First-principles data

crystal  space group  functional  remark  result
BaAsS₃  P2₁/c  r2SCAN+rVV10  -  bulk elastic modulus 28 GPa
TaPd₄Au₄  I4/mmm  r2SCAN  -  interband part of Im ε(ω) at a photon energy of 3 eV 19; interband part of Im ε(ω) at a photon energy of 5 eV 6.0
Fr2RbAsI6  Fm-3m  r2SCAN+rVV10  -  mean atomic volume 48.0 Å^3/atom
Bi₂AsSe  R-3m  r2SCAN+rVV10  -  mean Bi Bader volume 26.6 Å^3; mean As Bader volume 26.5 Å^3; mean Se Bader volume 28.8 Å^3
LiTlSrBr4  P21/m  r2SCAN+rVV10  -  electron effective mass along b 0.61 m₀; m_e* along c 0.68 m₀; m_e* (⊥ bc) 3.1 m₀
ZnSnF6  R-3  r2SCAN  -  m_e* (DOS) 0.54 m₀; effective conduction band density of states (300 K) 1e+19 cm^-3; effective mass of a hole (m*_h) 3.4 m₀; valence band DOS mass 14 m₀; N_v at room temperature 1.3e+21 cm^-3; splitting of the top two valence bands 0.00 eV
BaSrIn₂Ge₂  P-3m1  r2SCAN  -  mean atomic volume 30.2 Å^3/atom
Rb2EuI4  Pbam  r2SCAN+rVV10  -  size of the Eu NMR quadrupolar coupling C_Q 142 MHz; Eu NQR frequency ν_NQR (highest line) 38.7 MHz
C₁₈H₁₄BrNO  P2₁  r2SCAN+rVV10  -  computed min. direct gap 1.91 eV
CrCo₂Os  Cmcm  r2SCAN  -  size of the Co NMR quadrupolar coupling C_Q 11.5 MHz; Co NQR frequency ν_NQR (highest line) 2.38 MHz
Rb₂BiMoO₄(PO₄)  Ibca  HSE06  -  computed bandgap 4.75 eV
Fe3RhIr12  P4/mmm  r2SCAN  -  modulus of the Fe atomic spin moment with SO coupling 3.21 Bohr magnetons
NaTlThCl₆  P-31c  r2SCAN shifted to the HSE06 gap + spin-orbit coupling  -  real part of the refractive index at 589 nm with the electric field perpendicular to c 1.76; index of refraction along c at a wavelength of 589 nm 1.75
orthorhombic GdMn₂O₅  -  r2SCAN+U  -  mean Gd Bader volume 13.9 Å^3; mean Mn Bader volume 7.8 Å^3; mean O Bader volume 12.0 Å^3
V₆MnFe  Pm-3  r2SCAN  -  mean atomic volume 12.8 Å^3/atom
Ti₂RhPt₆  C2/m  r2SCAN  -  free-carrier plasma frequency 3.68 eV; v_F,rms 3.30 ×10⁵ m/s; interconnect figure of merit ρλ 12.9 ×10⁻¹⁶ Ω m²; ω_p,min 3.22 eV; ω_p,max 4.08 eV; resistivity scaling figure of merit ρλ for the best axis 10.3 ×10⁻¹⁶ Ω m²
Pd6PtAu  P4/mmm  r2SCAN  -  Fermi-level density of states g(E_F) in the presence of SOC 1.43 per eV per atom
LiCeZr₂N₄  Cmcm  r2SCAN  -  worst-axis ρ_0λ 130 ×10⁻¹⁶ Ω m²
SrIn3  Cmcm  r2SCAN  -  abs. cross section per particle volume (small sphere in water, 400–700 nm) 12 μm²/μm³; abs. cross section per particle volume (small sphere in water, 700–1350 nm) 3.2 μm²/μm³
Ag₂AlSnSe₄  I-4  r2SCAN+rVV10  -  formation energy from the elements -0.43 eV atom⁻¹
Mg₄Au₅Bi  P4/mmm  r2SCAN  -  hyperbolic bandwidth 0.00 eV; average interband dielectric loss factor ε″ over the 800–2500 nm band 66
Ba₂Pt₆GaGe  R-3m  r2SCAN  metallic, and in good metals electrons carry most of the heat  ratio of bulk modulus to shear modulus 3.96; P-wave velocity V_P 3.54 km/s; speed of sound (transverse waves) 1.54 km/s; average sound velocity 1.74 km/s; T_Debye 185 K; lower limit of lattice thermal conductivity 0.47 W/m·K
ThRhGeH  P4/nmm  r2SCAN  -  Th–H nearest-neighbor distance 2.45 Å; Rh–Ge nearest-neighbor distance 2.51 Å
Cu₁₀Sn₃  P6₃/m  r2SCAN  -  abs. cross section per particle volume (small sphere in water, 400–700 nm) 15 μm²/μm³; abs. cross section per particle volume (small sphere in water, 700–1350 nm) 4.3 μm²/μm³